First-principles data

When Y2NiRh4As3 (P-4m2, no. 115) is calculated with r2SCAN, the field gradient Vzz (Y) is -1.95 ×10²¹ V/m², the field gradient's asymmetry (Y) is 0.09, the field gradient Vzz (Ni) is 0.26 ×10²¹ V/m², the field gradient's asymmetry (Ni) is 0.00, the quadrupole coupling size (Ni) is 1.00 MHz and the highest NQR line (Ni) is 0.500 MHz.

We ran r2SCAN on Be4B (P4/nmm, no. 129) and found that its field gradient Vzz (B) is 0.52 ×10²¹ V/m², its field gradient's asymmetry (B) is 0.00, its quadrupole coupling size (B) is 0.508 MHz and its highest NQR line (B) is 0.254 MHz.

When Ba2In4Ga3Ge (P-4m2, no. 115) is calculated with r2SCAN, the field gradient Vzz (Ba) is 2.11 ×10²¹ V/m², the field gradient's asymmetry (Ba) is 0.60, the quadrupole coupling size (Ba) is 12.0 MHz, the highest NQR line (Ba) is 6.36 MHz, the field gradient Vzz (Ge) is -9.88 ×10²¹ V/m² and the field gradient's asymmetry (Ge) is 0.00.

When ZrFe4Sn (F-43m) is calculated with r2SCAN, the field gradient Vzz (Zr) is 0.00 ×10²¹ V/m², the field gradient Vzz (Fe) is -9.16 ×10²¹ V/m², the field gradient's asymmetry (Fe) is 0.00 and the field gradient Vzz (Sn) is 0.00 ×10²¹ V/m².

We ran r2SCAN on Ti10Sn6Si (P-31m, no. 162) and found that its field gradient Vzz (Sn) is 11.3 ×10²¹ V/m², its field gradient's asymmetry (Sn) is 0.88, its field gradient Vzz (Si) is -1.11 ×10²¹ V/m² and its field gradient's asymmetry (Si) is 0.00.

We ran r2SCAN on Ca2Ru2As2N (C2/m) and found that its field gradient Vzz (N) is -1.83 ×10²¹ V/m², its field gradient's asymmetry (N) is 0.32, its quadrupole coupling size (N) is 0.905 MHz and its highest NQR line (N) is 0.752 MHz.

When MgTi2CoIr2Ga2 (P-4m2) is calculated with r2SCAN, the field gradient Vzz (Mg) is 0.26 ×10²¹ V/m², the field gradient's asymmetry (Mg) is 0.00, the quadrupole coupling size (Mg) is 1.23 MHz, the highest NQR line (Mg) is 0.369 MHz, the field gradient Vzz (Ti) is -0.95 ×10²¹ V/m² and the field gradient's asymmetry (Ti) is 0.73.

We ran r2SCAN on BaMg2CoGa (P4/mmm) and found that its field gradient Vzz (Ba) is 0.15 ×10²¹ V/m², its field gradient's asymmetry (Ba) is 0.00, its quadrupole coupling size (Ba) is 0.873 MHz, its highest NQR line (Ba) is 0.436 MHz, its field gradient Vzz (Mg) is -3.27 ×10²¹ V/m² and its field gradient's asymmetry (Mg) is 0.38.